Calculated properties

Compound  Symmetry  Case  Method  Remark  Result  experiment
Ga2BN2P  Imm2  -  LDA  -  mean electron mass 0.35 m_e  -
YCu3Al2  Cmcm  -  r²SCAN  -  lattice constant a 9.479 Å; lattice constant b 7.958 Å; lattice constant c 5.177 Å  -
TaV3Fe4P4  Pm  -  MS1  -  density of states within about 0.4 eV of the Fermi level 0.515 states/eV per atom  -
CoPd5  Cmmm  (100) surface, 3.8 Å film  HSE  doubtful: it includes the strain energy of another functional's geometry  surface energy 1.52 J/m2  -
ScWF6  Fm-3m  niobium substituting for tungsten, 1 in 4  r²SCAN  doubtful: a missing or small moment may come from starting with too little spin, or none  substitution energy -4.01 eV  -
BaZrGeO5  C2/c  bismuth substituting for germanium, 1 in 4  HSE  -  theoretical widest gap near the Fermi level 2.474 eV; theoretical gap between filled and empty levels 1.363 eV; net spin moment of the cell 1 μB; largest spin moment on one atom 0.241 μB  -
(110) RuNi4Ga5 surface  P4/mmm  6.2 Å film  GGA-PBEsol  -  surface energy 1.40 J/m2  -
NbW3Co4Ge4  Pm  -  r²SCAN  -  energy of formation -0.04 eV/atom  -
(110) VRh3Ga2 surface  P4/mmm  4.0 Å film  r²SCAN  -  mean distance to the nearest neighbour 2.496 Å; distance between the film's outermost nuclei 2.277 Å; shortest distance between two atoms 2.416 Å  -
LaCu2AsP  Cmcm  -  MACE-MPA-0 (machine-learned potential)  -  energy of formation -0.72 eV/atom  -
cubic antiperovskite Ca3GeO  -  scandium substituting for calcium, 1 in 24  MS-PBEl  -  theoretical gap between filled and empty levels 0.000 eV  -
WReSe3S  -  two-dimensional (2D) nanosheet  SCAN  doubtful  work function 4.13 eV  -
Pb3O4  P42/mbc  Rh substituting for Pb (6-fold site), 1 in 12  r2SCAN+rVV10  -  theoretical widest gap near the Fermi level 0.679 eV; theoretical gap between filled and empty levels 0.094 eV  undoped Pb3O4 (P42/mbc): band gap 2.1 eV (diffuse reflectance spectroscopy)
YBiO2F2  P-4m2  neutral bismuth-site vacancy, 24-atom cell, from the pure elements  vdW-DF2  doubtful: it includes the strain energy of another functional's geometry  defect formation energy 4.66 eV  -
CrRh2Pt3  Cm  -  r²SCAN  doubtful  net moment 0.26 μB/atom  -
InAlGaP3  Cm  -  r²SCAN  -  mean distance from Ga to its 4 nearest neighbours 2.447 Å; mean distance from Al to its 4 nearest neighbours 2.445 Å  -